DFT results

[ωB97X-D3(BJ)] transition state of the gas-phase oxidative addition Pt(acac)2 + CH4 → PtH(acac)2(CH3), singlet path, step 1 of 2; acac: acetylacetonate: imaginary frequency magnitude = 146 1/cm, Hirshfeld group charge Q of the atoms originating from the first reactant = -0.06 e
[HSE06] zinc-blende GaAs in F-43m, Si on As's site next to interstitial Li, in its lowest form at each charge: lowest eigenvalue of the elastic dipole tensor in charge state 0 (positive for lattice expansion) = 2.6 eV, intermediate eigenvalue of the elastic dipole tensor in charge state 0 (positive for lattice expansion) = 2.6 eV, largest eigenvalue of the defect force-dipole tensor at charge 0 (positive when the defect expands the lattice) = 3.2 eV
[r2SCAN+rVV10//rev-vdW-DF2] scission of Si3H8* into SiH3SiH2* and SiH3* on Si-terminated MoSi2 (112) in its tetragonal form, precovered with 4.0 N(CH3)2 per nm², in-plane cell area 1.24 nm² (remark: not checked against measurements; an adsorbed state may be short-lived): reaction energy with each species adsorbed separately = -0.40 eV
[r2SCAN molecular dynamics] a-HfO2 with OH at 6.7 per nm², then chlorine-substituted (Cl for OH, 1.7 per nm²), recoil ejection of Cl from the surface, momentum imparted along the outward normal to Cl lying 2.32 Å below the uppermost atom and held to the surface by 2 Cl-Hf bonds, 1.19 nm² surface cell at 0 K (remark: not checked against measurements; it probably comes clear as an ion, and the cost of making it neutral is counted; a learned potential made the glass): outward kinetic energy of the emitted chlorine atom far from the surface, estimated for a recoil of 6.859 eV = 0.11 eV